Relaxed structures from a DFT study of Ru on Zn's site in MgZnSe2 (P-4m2)

They can include metastable forms and reference structures, such as a clean host or a free molecule. Learned potentials proposed many of the starting structures, and made any amorphous part.

A periodic cell (Mg12RuSe24Zn11, charge +4), relaxed in DD-RSH-CAM:
48
Lattice="-4.0806 -8.1612 -5.8158 4.0806 -8.1612 5.8158 -8.1612 4.0806 5.8158" pbc="T T T"
Ru -2.055 -6.119 -2.9
Zn -6.232 -6.129 -2.771
Se -2.029 -8.073 -1.665
Se -2.059 -4.177 -1.638
Se -2.046 -12.24 -1.501
Se -6.123 -8.19 -1.486
Se -6.08 -4.035 -1.488
Mg -8.175 -4.147 -0.085
Mg -4.146 -8.129 0.049
Mg 0.044 -8.142 0.064
Mg -4.127 -4.123 0.092
Se -4.033 -10.192 1.473
Se -0.014 -10.226 1.514
Se -8.165 -6.099 1.51
Se -4.104 -2.037 1.505
Se -0.072 -2.032 1.496
Se -4.068 -6.141 1.561
Se -0.03 -6.135 1.557
Se 0.097 -14.268 1.653
Se -8.287 -2.043 1.665
Zn -6.106 -10.178 2.809
Zn -10.243 -6.27 2.778
Zn -2.05 -10.167 2.899
Zn -6.123 -6.139 2.896
Zn 2.042 -6.124 2.914
Zn -2.09 -2.075 2.928
Zn -2.046 -6.121 2.965
Zn -5.999 -2.035 3.041
Se -6.085 -12.2 4.239
Se -6.12 -8.19 4.271
Se 2.057 -8.163 4.331
Se -6.163 -4.112 4.304
Se -2.066 -4.084 4.342
Se -6.146 0.048 4.295
Se -2.022 -8.19 4.357
Mg -8.139 -8.092 5.731
Mg -4.104 -8.058 5.728
Mg 0.025 -8.149 5.83
Mg -4.105 -4.066 5.818
Mg -0.009 -4.069 5.801
Mg -4.106 -0.019 5.804
Mg -8.102 -0.04 5.873
Se -4.042 -6.131 7.338
Se 0.067 -6.101 7.313
Se -4.102 -2.033 7.326
Zn -6.106 -5.984 8.615
Zn -1.973 -6.094 8.689
Mg -4.02 -4.158 11.537

A periodic cell (Mg12RuSe24Zn11, charge +3, net moment 1 μB), relaxed in DD-RSH-CAM:
48
Lattice="-4.0806 -8.1612 -5.8158 4.0806 -8.1612 5.8158 -8.1612 4.0806 5.8158" pbc="T T T"
Ru -2.055 -6.107 -2.913
Zn -6.251 -6.099 -2.755
Se -2.056 -8.063 -1.673
Se -2.055 -4.154 -1.661
Se -2.042 -12.222 -1.507
Se -6.123 -8.181 -1.524
Se -6.107 -4.016 -1.492
Mg -8.188 -4.139 -0.07
Mg -4.181 -8.124 0.052
Mg -4.159 -4.114 0.079
Se -4.047 -10.18 1.462
Se -0.035 -10.193 1.488
Se -8.141 -6.098 1.488
Se -4.054 -6.125 1.533
Se -0.025 -6.116 1.543
Se -4.111 -2.038 1.486
Se -0.068 -2.032 1.472
Se 0.093 -14.263 1.63
Se -8.275 -2.021 1.652
Zn -10.218 -6.264 2.733
Zn -6.113 -10.18 2.816
Zn -2.069 -10.149 2.903
Zn -6.107 -6.131 2.896
Zn -2.089 -2.072 2.917
Zn -2.045 -6.121 2.969
Zn -5.984 -2.035 3.063
Se -6.094 -12.196 4.249
Se -6.114 -8.18 4.262
Se -2.036 -8.174 4.345
Se 2.042 -8.154 4.324
Se -6.142 -4.108 4.309
Se -2.055 -4.076 4.313
Se -6.123 0.05 4.297
Mg -8.125 -8.059 5.718
Mg -4.11 -8.049 5.736
Mg 0 -8.143 5.829
Mg -4.08 -4.064 5.811
Mg -0.018 -4.054 5.794
Mg -4.079 -0.002 5.815
Mg -8.099 -4.032 5.866
Mg -8.081 -0.037 5.862
Se -4.036 -6.115 7.322
Se 0.065 -6.09 7.298
Se -4.097 -2.031 7.305
Zn -6.109 -5.953 8.565
Zn -1.976 -6.087 8.693
Zn -6.106 -2.029 8.708
Mg -4.026 -4.159 11.528

A periodic cell (Mg12RuSe24Zn11, charge +2), relaxed in DD-RSH-CAM:
48
Lattice="-4.0806 -8.1612 -5.8158 4.0806 -8.1612 5.8158 -8.1612 4.0806 5.8158" pbc="T T T"
Ru -2.05 -6.108 -2.915
Zn -6.199 -6.098 -2.807
Se -2.06 -8.065 -1.619
Se -2.051 -4.152 -1.613
Se -2.029 -12.218 -1.501
Se -6.133 -8.173 -1.531
Se -6.133 -4.029 -1.497
Mg -4.089 -12.214 -0.019
Mg -4.154 -8.126 0.014
Mg -8.193 -4.114 -0.028
Mg -4.138 -4.111 0.028
Se -4.059 -10.173 1.468
Se -0.028 -10.172 1.488
Se -8.146 -6.111 1.494
Se -4.065 -6.121 1.516
Se -0.011 -6.116 1.53
Se -4.111 -2.047 1.477
Se -0.048 -2.05 1.473
Se 0.09 -14.266 1.578
Se -8.265 -2.023 1.591
Zn -10.214 -6.208 2.784
Zn -6.112 -10.181 2.851
Zn -2.065 -10.156 2.903
Zn -6.109 -6.124 2.9
Zn -2.045 -6.121 2.943
Zn -2.079 -2.063 2.901
Zn -6.04 -2.037 3.004
Se -6.103 -12.21 4.269
Se -6.113 -8.165 4.282
Se -2.049 -8.164 4.34
Se 2.049 -8.16 4.326
Se -6.125 -4.093 4.306
Se -2.046 -4.074 4.305
Se -6.115 0.033 4.292
Mg -8.125 -8.087 5.769
Mg -4.108 -8.086 5.785
Mg -0.002 -8.149 5.82
Mg -4.073 -4.06 5.81
Mg -8.123 -4.033 5.827
Mg -8.108 -0.036 5.825
Mg -4.08 -0.002 5.814
Mg -8.115 4.033 5.763
Se -4.046 -6.101 7.322
Se 0.054 -6.095 7.298
Se -4.089 -2.03 7.315
Zn -6.113 -6.006 8.608
Zn -1.989 -6.093 8.699
Zn -6.108 -2.03 8.717

A periodic cell (Mg12RuSe24Zn11, charge +1, net moment 1 μB), relaxed in DD-RSH-CAM:
48
Lattice="-4.0806 -8.1612 -5.8158 4.0806 -8.1612 5.8158 -8.1612 4.0806 5.8158" pbc="T T T"
Zn -6.274 -6.115 -2.825
Se -2.048 -8.044 -1.63
Se -2.055 -4.196 -1.624
Se -2.045 -12.217 -1.509
Se -6.144 -8.186 -1.514
Se -6.156 -4.046 -1.495
Mg -4.088 -12.226 -0.001
Mg -0.011 -12.225 -0.001
Mg -8.147 -8.173 0.039
Mg -4.107 -8.129 -0.029
Mg -8.162 -4.078 0.044
Mg -4.11 -4.134 -0.022
Mg -0.017 -0.003 0.001
Se -4.081 -10.17 1.475
Se -0.043 -10.17 1.47
Se -8.123 -6.121 1.527
Se -4.072 -6.134 1.511
Se -0.006 -6.126 1.508
Se -4.028 -2.073 1.455
Se -0.009 -2.069 1.46
Se -0.115 -14.274 1.592
Se -8.064 -2.032 1.63
Zn -10.201 -6.147 2.83
Ru -10.215 -2.037 2.751
Zn -6.104 -10.191 2.913
Zn -2.068 -10.176 2.899
Zn -6.089 -6.145 2.942
Zn -2.039 -6.126 2.921
Zn 2.039 -6.121 2.908
Zn -2.022 -2.065 2.899
Zn -5.954 -2.051 2.981
Se -2.052 -8.165 4.325
Se 2.025 -8.179 4.313
Se -6.08 -4.099 4.328
Se -2.037 -4.085 4.308
Se -6.084 0.007 4.323
Se -6.115 -12.21 4.353
Se -6.107 -8.179 4.356
Mg -0.014 -8.156 5.823
Mg -4.065 -8.145 5.849
Mg -4.05 -4.08 5.844
Mg -8.142 -4.039 5.778
Mg -8.143 -0.049 5.779
Se -0.05 -6.107 7.316
Se -4.076 -6.117 7.353
Se -4.073 -2.047 7.352
Zn -6.153 -6.09 8.655
Zn -2.049 -6.095 8.767

A periodic cell (Mg12RuSe24Zn11, charge -1, net moment 3 μB), relaxed in DD-RSH-CAM:
48
Lattice="-4.0806 -8.1612 -5.8158 4.0806 -8.1612 5.8158 -8.1612 4.0806 5.8158" pbc="T T T"
Zn -6.141 -6.125 -2.952
Zn -2.026 -10.198 -2.876
Se -2.045 -12.258 -1.517
Se -6.121 -8.156 -1.507
Se -2.036 -8.242 -1.45
Se -6.13 -4.099 -1.519
Se -2.044 -4 -1.455
Mg -0.016 -12.252 0.013
Mg -4.073 -12.243 0.002
Mg -8.154 -8.157 0
Mg -4.065 -8.173 -0.01
Mg -8.15 -4.066 0.014
Mg -4.078 -4.065 -0.018
Mg -0.019 -4.063 -0.013
Se -0.092 -14.28 1.455
Se -4.102 -10.209 1.521
Se 0.003 -10.203 1.509
Se -8.151 -6.125 1.508
Se -4.083 -6.117 1.491
Se 0.009 -6.119 1.48
Se -8.067 -2.038 1.458
Se -4.047 -2.032 1.514
Se 0.037 -2.036 1.508
Zn -6.127 -10.206 2.939
Zn -2.039 -10.212 2.905
Zn 2.02 -10.202 2.943
Zn -6.112 -6.117 2.911
Zn -2.029 -6.116 2.879
Zn 2.035 -6.121 2.901
Ru -10.201 -2.042 2.904
Zn -6.103 -2.032 2.88
Zn -2.001 -2.03 2.896
Se -6.133 -12.248 4.335
Se -6.122 -8.153 4.325
Se -2.041 -8.149 4.287
Se 2.026 -8.141 4.301
Se -6.107 -4.074 4.31
Se -2.032 -4.08 4.301
Se -6.118 -0.003 4.323
Mg -4.068 -8.172 5.83
Mg -0.009 -8.162 5.813
Mg 4.054 -8.145 5.832
Mg -8.168 -4.096 5.802
Mg -4.072 -4.084 5.814
Se -4.104 -6.114 7.323
Se -0.06 -6.122 7.321
Se -4.074 -2.041 7.322
Zn -2.081 -6.122 8.742

A periodic cell (Mg12RuSe24Zn11, charge -2, net moment 2 μB), relaxed in DD-RSH-CAM:
48
Lattice="-4.0806 -8.1612 -5.8158 4.0806 -8.1612 5.8158 -8.1612 4.0806 5.8158" pbc="T T T"
Zn -2.022 -10.191 -2.845
Zn -6.326 -6 -2.724
Se -2.009 -8.115 -1.569
Se -2.108 -4.202 -1.596
Se -1.999 -12.268 -1.501
Se -6.132 -8.151 -1.462
Se -6.348 -4.009 -1.301
Mg -3.998 -8.119 -0.064
Mg -4.095 -4.053 -0.077
Mg -0.136 -4.076 -0.065
Mg -4.032 -12.252 0.013
Mg -0.049 -8.173 -0.022
Mg -8.169 -8.121 0.04
Mg 0.029 -12.254 0.076
Mg -11.852 -3.931 0.23
Mg -8.621 -3.92 0.241
Se -0.392 -14.2 1.55
Se -4.053 -10.166 1.471
Se -0.002 -10.18 1.548
Se -8.144 -6.105 1.535
Se -4.057 -6.093 1.493
Se 0.047 -6.116 1.487
Se 0.058 -2.07 1.494
Se -3.997 -2.042 1.521
Se -7.876 -1.926 1.543
Ru -10.253 -2.393 2.107
Zn -6.116 -10.206 2.843
Zn -6.097 -6.121 2.897
Zn -1.994 -6.111 2.879
Zn -1.954 -2.003 2.889
Zn -2.047 -10.257 2.963
Zn 2.056 -6.198 2.973
Zn -5.974 -2.011 3.005
Zn 2.013 -10.241 3.053
Se -6.152 -12.306 4.089
Se -6.119 -8.19 4.304
Se -1.978 -8.14 4.297
Se -6.097 -4.099 4.343
Se -2.003 -4.068 4.313
Se 2.226 -8.181 4.407
Se -6.133 0.037 4.378
Mg -4.052 -8.192 5.791
Mg 0.113 -8.175 5.793
Mg -4.052 -4.101 5.825
Se -4.196 -6.15 7.278
Se -0.076 -6.149 7.307
Se -4.104 -2.038 7.296
Zn -2.147 -6.209 8.616

A periodic cell (Mg12RuSe24Zn11, charge -4), relaxed in DD-RSH-CAM:
48
Lattice="-4.0806 -8.1612 -5.8158 4.0806 -8.1612 5.8158 -8.1612 4.0806 5.8158" pbc="T T T"
Mg -3.995 -8.175 -5.622
Se -3.917 -6.142 -4.085
Zn -6.057 -6.118 -2.926
Ru -2.114 -6.134 -1.939
Se -2.115 -8.648 -1.761
Se -2.082 -3.622 -1.781
Se -6.07 -8.221 -1.583
Se -6.11 -4.065 -1.502
Se -1.942 -12.243 -1.389
Mg -3.809 -7.564 -0.359
Mg -0.336 -4.671 -0.397
Mg -0.409 -7.578 -0.339
Mg -3.789 -4.645 -0.344
Mg -4.028 -12.118 0.064
Mg -8.084 -4.001 0.123
Mg 0.018 -12.238 0.264
Se -0.045 -2.354 1.225
Se -0.115 -9.897 1.303
Se -8.058 -6.211 1.439
Se -4.042 -2.246 1.397
Se -4.061 -10.009 1.47
Se -4.16 -6.118 1.793
Se 0.101 -6.114 1.765
Se -8.295 -2.079 1.75
Zn -10.268 -6.416 2.602
Zn -6.076 -2.091 2.8
Zn -1.973 -2.084 2.756
Zn -6.014 -10.175 2.94
Zn -2.014 -10.172 2.879
Zn -2.016 -6.133 3.004
Zn -6.189 -6.109 3.131
Zn 2.114 -6.115 3.104
Se -6.116 -0.061 4.299
Se -6.066 -12.233 4.379
Se -2.041 -8.195 4.436
Se 2.149 -8.151 4.424
Se -6.198 -4.005 4.424
Se -1.985 -4.02 4.357
Se -6.142 -8.202 4.481
Mg -4.015 -0.062 5.728
Mg -4.072 -3.999 5.78
Mg 0.056 -8.262 5.875
Mg -4.077 -8.272 6.005
Se -0.002 -6.11 7.309
Se -4.01 -6.035 7.258
Se -4.037 -2.017 7.388
Zn -6.228 -5.822 8.448
Zn -2.028 -6.135 8.787

A periodic cell (Mg12RuSe24Zn11, charge -3, net moment 1 μB), relaxed in DD-RSH-CAM with forces of up to 0.12 eV/Å left:
48
Lattice="-4.0806 -8.1612 -5.8158 4.0806 -8.1612 5.8158 -8.1612 4.0806 5.8158" pbc="T T T"
Mg -4.008 -8.175 -5.683
Zn -6.064 -6.125 -2.967
Ru -2.074 -6.139 -1.948
Se -2.103 -8.587 -1.693
Se -2.086 -3.694 -1.707
Se -6.068 -8.198 -1.573
Se -6.093 -4.084 -1.524
Se -1.971 -12.226 -1.423
Mg -0.254 -4.596 -0.301
Mg -3.878 -7.685 -0.225
Mg -0.325 -7.655 -0.24
Mg -3.868 -4.523 -0.206
Mg -4.038 -12.132 0.061
Mg -8.08 -4.015 0.069
Mg 0.003 -12.239 0.198
Se -0.03 -2.316 1.247
Se -0.094 -9.938 1.317
Se -8.081 -6.185 1.443
Se -4.027 -2.233 1.407
Se -4.059 -10.006 1.457
Se 0.12 -14.304 1.634
Se -8.233 -2.08 1.655
Se -4.152 -6.114 1.787
Se 0.089 -6.105 1.766
Zn -10.264 -6.368 2.625
Zn -6.073 -2.084 2.791
Zn -1.965 -2.071 2.777
Zn -6.027 -10.175 2.925
Zn -2.014 -10.179 2.873
Zn -2.016 -6.123 3.031
Zn -6.209 -6.111 3.112
Zn 2.13 -6.112 3.087
Se -6.115 -0.06 4.295
Se -6.07 -12.235 4.353
Se -6.141 -8.197 4.448
Se -2.031 -8.197 4.409
Se 2.13 -8.165 4.386
Se -6.188 -4.007 4.401
Se -2 -4.013 4.359
Mg -4.022 -0.049 5.737
Mg -4.083 -4.019 5.798
Mg 0.056 -8.253 5.862
Mg -4.07 -8.257 5.954
Se -4.032 -6.064 7.276
Se -0.011 -6.117 7.301
Se -4.039 -2.018 7.373
Zn -6.22 -5.88 8.472
Zn -2.032 -6.137 8.777

A periodic cell (Mg12RuSe24Zn11, net moment 2 μB), relaxed in DD-RSH-CAM:
48
Lattice="-4.0806 -8.1612 -5.8158 4.0806 -8.1612 5.8158 -8.1612 4.0806 5.8158" pbc="T T T"
Mg -4.099 -8.128 -5.762
Zn -6.23 -6.11 -2.861
Ru -2.054 -6.116 -2.916
Se -2.052 -8.244 -1.622
Se -2.066 -4.001 -1.623
Se -2.031 -12.281 -1.493
Se -6.13 -8.184 -1.516
Se -6.17 -4.056 -1.482
Mg -4.062 -8.175 -0.055
Mg -4.077 -4.089 -0.057
Mg -0.001 -12.251 0.043
Mg -4.08 -12.238 0.003
Mg -8.143 -8.177 0.017
Mg -8.167 -4.054 0.085
Se -0.009 -6.129 1.443
Se -4.098 -10.189 1.5
Se -0.036 -10.162 1.477
Se -8.117 -6.144 1.515
Se -4.063 -6.132 1.458
Se -4.031 -2.057 1.472
Se 0.016 -2.075 1.459
Se -0.096 -14.265 1.605
Se -8.079 -2.026 1.619
Zn -6.115 -10.198 2.943
Zn -2.061 -10.188 2.908
Zn 2.007 -10.092 2.865
Zn -10.19 -6.225 2.859
Zn -6.074 -6.147 2.917
Zn -2.03 -6.132 2.879
Zn 2.022 -6.123 2.88
Zn -2.001 -2.054 2.881
Zn -6.006 -2.045 2.939
Se -2.062 -8.152 4.318
Se 2.032 -8.117 4.331
Se -6.079 -4.098 4.313
Se -2.021 -4.092 4.286
Se -6.098 0.001 4.329
Se -6.125 -12.218 4.38
Se -6.106 -8.167 4.362
Mg -8.183 -4.08 5.729
Mg -8.2 -0.013 5.736
Mg -0.02 -8.149 5.822
Mg -4.043 -4.077 5.816
Mg -4.068 -8.166 5.884
Se -4.081 -6.092 7.341
Se -0.066 -6.11 7.334
Se -4.069 -2.049 7.34
Zn -2.07 -6.095 8.78

A periodic cell (Mg12RuSe24Zn11, net moment 4 μB), relaxed in DD-RSH-CAM:
48
Lattice="-4.0806 -8.1612 -5.8158 4.0806 -8.1612 5.8158 -8.1612 4.0806 5.8158" pbc="T T T"
Zn -6.193 -6.119 -2.896
Ru -2.054 -6.12 -2.917
Se -2.052 -12.266 -1.518
Se -2.042 -8.257 -1.493
Se -6.117 -8.17 -1.514
Se -6.132 -4.079 -1.507
Se -2.054 -3.985 -1.488
Mg -0.014 -12.234 -0.013
Mg -8.144 -8.171 0.009
Mg -4.084 -8.181 -0.001
Mg -8.154 -4.08 0.022
Mg -4.095 -4.074 0.001
Se -0.114 -14.273 1.476
Se -4.102 -10.209 1.519
Se -0.02 -10.202 1.498
Se -8.133 -6.13 1.513
Se -4.071 -6.128 1.486
Se 0.002 -6.126 1.467
Se -8.059 -2.03 1.496
Se -4.044 -2.034 1.502
Se 0.023 -2.038 1.488
Zn -6.124 -10.203 2.94
Zn -2.055 -10.195 2.909
Zn 2.012 -10.142 2.893
Zn -10.187 -6.177 2.885
Zn -6.091 -6.132 2.915
Zn -2.027 -6.122 2.88
Zn -6.048 -2.036 2.925
Zn -2.004 -2.047 2.893
Se -6.111 -8.159 4.334
Se -2.044 -8.147 4.296
Se 2.014 -8.133 4.306
Se -6.094 -4.085 4.311
Se -2.028 -4.087 4.29
Se -6.111 0.001 4.328
Se -6.128 -12.234 4.352
Mg 4.049 -8.154 5.811
Mg -4.062 -8.143 5.829
Mg -0.018 -8.148 5.822
Mg -8.152 -4.094 5.794
Mg -4.052 -4.081 5.818
Mg -0.003 -4.081 5.818
Mg -8.168 0.005 5.801
Se -4.092 -6.107 7.34
Se -0.057 -6.113 7.333
Se -4.071 -2.045 7.332
Zn -6.131 -2.042 8.7
Zn -2.069 -6.107 8.763

A periodic cell (Mg12RuSe24Zn11, charge +4, net moment 2 μB), relaxed in DD-RSH-CAM with forces of up to 0.16 eV/Å left:
48
Lattice="-4.0806 -8.1612 -5.8158 4.0806 -8.1612 5.8158 -8.1612 4.0806 5.8158" pbc="T T T"
Ru -2.059 -6.123 -2.893
Zn -6.336 -6.105 -2.71
Se -2.053 -8.054 -1.664
Se -2.053 -4.204 -1.649
Se -2.052 -12.249 -1.483
Se -6.124 -8.193 -1.532
Se -6.099 -4.021 -1.494
Mg -8.178 -4.186 -0.08
Mg -4.221 -8.146 0.078
Mg -4.201 -4.134 0.121
Se -4.046 -10.196 1.469
Se -0.038 -10.209 1.518
Se -4.042 -6.151 1.545
Se -8.138 -6.11 1.508
Se -4.094 -2.046 1.483
Se -0.068 -2.05 1.494
Se 0.131 -14.285 1.642
Se -0.029 -6.133 1.555
Se -8.319 -2.019 1.67
Zn -10.217 -6.361 2.712
Zn -6.116 -10.19 2.807
Zn -2.086 -10.145 2.915
Zn -6.097 -6.157 2.903
Zn -2.091 -2.099 2.936
Zn -2.04 -6.133 2.988
Zn -5.892 -2.043 3.11
Se -6.083 -12.191 4.259
Se -6.11 -8.205 4.274
Se 2.044 -8.14 4.35
Se -6.148 -4.125 4.3
Se -2.068 -4.093 4.326
Se -6.126 0.05 4.29
Se -2.03 -8.185 4.359
Mg -8.126 -8.026 5.703
Mg -4.102 -8.004 5.717
Mg -8.095 3.94 5.697
Mg -0.003 -8.149 5.838
Mg -4.086 -4.069 5.819
Mg -0.037 -4.059 5.802
Mg -4.08 -0.013 5.815
Mg -8.062 -4.051 5.899
Mg -8.039 -0.054 5.895
Se -4.042 -6.119 7.35
Se 0.054 -6.096 7.295
Se -4.101 -2.035 7.304
Zn -6.112 -5.871 8.549
Zn -1.971 -6.078 8.7
Zn -6.101 -2.036 8.706

A periodic cell (Mg12RuSe24Zn11, charge +1, net moment 3 μB), relaxed in DD-RSH-CAM with forces of up to 0.14 eV/Å left:
48
Lattice="-4.0806 -8.1612 -5.8158 4.0806 -8.1612 5.8158 -8.1612 4.0806 5.8158" pbc="T T T"
Mg -4.079 -8.149 -5.778
Ru -2.056 -6.119 -2.882
Zn -6.264 -6.106 -2.805
Se -2.057 -8.243 -1.675
Se -2.072 -4.004 -1.66
Se -2.025 -12.284 -1.483
Se -6.129 -8.193 -1.512
Se -6.169 -4.04 -1.461
Mg 0.016 -12.239 0.029
Mg -4.086 -8.167 -0.035
Mg -4.098 -4.101 -0.021
Mg -8.188 -4.076 0.073
Se -4.082 -10.189 1.488
Se -0.047 -10.166 1.473
Se -8.114 -6.152 1.507
Se -4.051 -6.14 1.472
Se -0.018 -6.137 1.459
Se -4.04 -2.059 1.474
Se -0.003 -2.081 1.454
Se -0.075 -14.27 1.666
Se -8.108 -2.034 1.676
Zn -10.188 -6.281 2.807
Zn -6.116 -10.204 2.91
Zn -2.068 -10.181 2.916
Zn -6.075 -6.161 2.915
Zn -2.032 -6.139 2.909
Zn -2.014 -2.066 2.893
Zn -5.98 -2.056 2.983
Se -6.108 -8.188 4.349
Se -2.065 -8.165 4.341
Se 2.039 -8.122 4.343
Se -6.087 -4.118 4.314
Se -2.022 -4.094 4.292
Se -6.101 0.003 4.326
Se -6.123 -12.212 4.364
Mg -8.164 -4.072 5.747
Mg -0.017 -8.149 5.832
Mg -4.045 -4.086 5.814
Mg -0.004 -4.079 5.818
Mg -8.178 -0.032 5.756
Mg -4.064 -0.031 5.83
Mg -4.089 -8.158 5.87
Se -4.073 -6.103 7.338
Se -0.045 -6.109 7.339
Se -4.078 -2.06 7.334
Zn -6.148 -5.966 8.636
Zn -6.133 -2.047 8.698
Zn -2.058 -6.097 8.771

A periodic cell (Mg12RuSe24Zn11, charge +1, net moment 5 μB), relaxed in DD-RSH-CAM:
48
Lattice="-4.0806 -8.1612 -5.8158 4.0806 -8.1612 5.8158 -8.1612 4.0806 5.8158" pbc="T T T"
Ru -2.056 -6.123 -2.906
Zn -6.213 -6.117 -2.847
Se -2.048 -12.263 -1.508
Se -6.115 -8.18 -1.518
Se -2.043 -8.22 -1.515
Se -6.131 -4.067 -1.497
Se -2.059 -4.034 -1.504
Mg -4.111 -8.179 0.018
Mg -8.168 -4.112 0.008
Mg -4.122 -4.092 0.031
Se -0.06 -14.275 1.502
Se -4.093 -10.209 1.514
Se -0.029 -10.205 1.504
Se -8.132 -6.138 1.513
Se -4.066 -6.139 1.499
Se 0 -6.135 1.486
Se -8.12 -2.037 1.52
Se -4.063 -2.041 1.501
Se 0.003 -2.045 1.49
Zn -10.191 -6.217 2.845
Zn -6.125 -10.208 2.919
Zn -2.067 -10.183 2.916
Zn -6.089 -6.146 2.915
Zn -2.028 -6.131 2.902
Zn -2.024 -2.065 2.903
Zn -6.03 -2.046 2.964
Se -6.124 -12.234 4.339
Se -6.109 -8.172 4.325
Se -2.045 -8.155 4.316
Se 2.017 -8.146 4.321
Se -6.101 -4.1 4.308
Se -2.031 -4.095 4.297
Se -6.116 0.001 4.321
Mg 4.066 -8.183 5.796
Mg -8.16 -8.13 5.786
Mg -4.075 -8.123 5.816
Mg -0.019 -8.149 5.831
Mg -8.128 -4.089 5.813
Mg -4.054 -4.086 5.818
Mg -0.007 -4.079 5.818
Mg -8.143 -0.015 5.821
Mg -4.065 -0.022 5.822
Se -4.083 -6.114 7.348
Se -0.027 -6.11 7.334
Se -4.076 -2.052 7.329
Zn -6.145 -6.031 8.674
Zn -6.123 -2.048 8.704
Zn -2.049 -6.107 8.756

A periodic cell (Mg12RuSe24Zn11, charge +1, net moment 5 μB), relaxed in HSE06:
48
Lattice="-4.0806 -8.1612 -5.8158 4.0806 -8.1612 5.8158 -8.1612 4.0806 5.8158" pbc="T T T"
Ru -2.049 -6.125 -2.903
Zn -6.211 -6.12 -2.849
Se -2.047 -12.262 -1.518
Se -6.118 -8.176 -1.527
Se -2.042 -8.216 -1.538
Se -6.127 -4.069 -1.513
Se -2.053 -4.04 -1.531
Mg -4.11 -8.172 0.02
Mg -8.169 -4.109 -0.001
Mg -4.117 -4.094 0.03
Se -0.05 -14.279 1.533
Se -4.086 -10.209 1.523
Se -0.025 -10.206 1.522
Se -8.138 -6.132 1.524
Se -4.066 -6.134 1.521
Se -0.005 -6.132 1.516
Se -8.121 -2.038 1.544
Se -4.068 -2.041 1.516
Se -0.006 -2.046 1.513
Zn -10.193 -6.214 2.845
Zn -6.122 -10.205 2.907
Zn -2.064 -10.188 2.915
Zn -6.096 -6.141 2.913
Zn -2.033 -6.129 2.913
Zn -2.034 -2.061 2.911
Zn -6.034 -2.047 2.97
Se -6.122 -12.232 4.307
Se -6.115 -8.173 4.301
Se -2.044 -8.163 4.303
Se 2.024 -8.146 4.306
Se -6.109 -4.101 4.296
Se -2.037 -4.09 4.29
Se -6.115 0.004 4.302
Mg -0.016 -8.154 5.827
Mg -8.157 -8.134 5.789
Mg -4.082 -8.128 5.809
Mg -8.13 -4.084 5.823
Mg -4.063 -4.084 5.819
Mg -0.009 -4.08 5.817
Mg -8.138 -0.016 5.827
Mg -4.07 -0.017 5.823
Mg -8.166 4.056 5.796
Se -0.022 -6.115 7.342
Se -4.077 -2.05 7.341
Se -4.082 -6.118 7.353
Zn -2.047 -6.11 8.744
Zn -6.138 -6.036 8.672
Zn -6.119 -2.046 8.706

A periodic cell (Mg12RuSe24Zn11, charge +1, atomic moments summing to 0.8 μB), relaxed in r2SCAN+rVV10:
48
Lattice="-4.0806 -8.1612 -5.8158 4.0806 -8.1612 5.8158 -8.1612 4.0806 5.8158" pbc="T T T"
Zn -6.149 -6.101 -2.831
Ru -2.05 -6.117 -2.762
Se -2.046 -8.271 -1.634
Se -2.062 -3.968 -1.617
Se -2.017 -12.29 -1.496
Se -6.123 -8.178 -1.54
Se -6.151 -4.046 -1.493
Mg -4.095 -8.181 -0.015
Mg -12.203 -4.088 0.022
Mg -8.2 -4.104 0.031
Mg -4.105 -4.077 -0.001
Se -4.075 -10.202 1.515
Se -0.024 -10.169 1.527
Se -8.138 -6.156 1.515
Se -4.056 -6.133 1.49
Se -0.01 -6.131 1.503
Se -0.026 -2.063 1.512
Se -4.12 -2.041 1.517
Se 0.085 -14.263 1.626
Se -8.27 -2.042 1.62
Zn -10.193 -6.28 2.827
Zn -6.121 -10.205 2.893
Zn -2.064 -10.178 2.921
Zn -6.09 -6.14 2.886
Zn -2.038 -6.128 2.906
Zn -2.067 -2.053 2.895
Zn -6.111 -2.051 2.961
Se -6.116 -12.232 4.292
Se -6.113 -8.168 4.282
Se -2.063 -8.159 4.318
Se 2.054 -8.115 4.337
Se -6.115 -4.106 4.278
Se -2.033 -4.085 4.27
Se -6.125 0.006 4.28
Mg -8.118 -8.128 5.83
Mg -4.112 -8.136 5.838
Mg -0.015 -8.147 5.825
Mg -8.154 -4.078 5.787
Mg -4.063 -4.074 5.795
Mg -0.006 -4.077 5.808
Mg -8.164 -0.012 5.794
Mg -4.075 -0.028 5.807
Se -4.055 -6.094 7.341
Se -4.08 -2.054 7.336
Se 0.035 -6.105 7.35
Zn -2.015 -6.108 8.725
Zn -6.116 -5.964 8.653
Zn -6.117 -2.048 8.705
